{"formula": "orthorhombic ordered Sn0.125Si0.375Ge0.5", "sg": "Amm2", "xc": "GFN1-xTB (tight binding)", "average volume per atom [A^3/atom]": 24}